Li8PbO6 (No. 148) (+0.8% axial strain in the [0001] direction) was studied in DFT-r2SCAN, where its electron effective mass m* equals 0.70 m_0.

TaNbO5 (No. 6) (-1.6% biaxial strain parallel to (001)) was studied in DFT-PBEsol, where its electron effective mass m* equals 0.74 m_0.

PbZnS2 (No. 156) was studied in DFT (LDA), where its electron effective mass m* equals 0.38 m_0.

zincblende GaAs (No. 216) ((001) biaxial strain, ε∥ = -3%, ε⊥ = 0) was studied in DFT-PBE, where its electron effective mass m* equals 0.03 m_0. In experiments on unstrained GaAs (zincblende, F-43m), the electron mass is 0.07 m_e.

CdZn3Se2Te2 (Pm) was studied in DFT (LDA), where its electron effective mass m* equals 0.07 m_0.

YInGa2O6 (No. 146) was studied in DFT-PBEsol, where its electron effective mass m* equals 0.28 m_0.

Within DFT-PBE, Sc3InN4 (No. 65) (+2.4% biaxial strain parallel to (001)) is found to have an electron effective mass m* of 0.30 m_0.

BaSrHfZrO6 (No. 216) (fixed BaSrHfTiO6 cell) was studied in DFT-PBE, where its electron effective mass m* equals 0.47 m_0.

Within DFT-PBE, Sn2Ge2SeTe3 (No. 8) (-0.75% axial strain in the [001] direction) (remark: doubtful: the gap is so narrow that the bands may be inverted) is found to have an electron effective mass m* of 0.22 m_0.

Within DFT-PBE, Y2ScGaN4 (No. 160) is found to have an electron effective mass m* of 0.30 m_0.

Ca2ZrTiO6 (No. 38) was studied in DFT-PBEsol (remark: doubtful), where its electron effective mass m* equals 1.01 m_0.

SnSiO4 (No. 5) was studied in DFT-PBEsol, where its electron effective mass m* equals 0.66 m_0.